According to r²SCAN, the (010) surface of Cd3Se2Te [Fdd2] (19.8 Å film) has a calculated bandgap energy of 1.37 eV.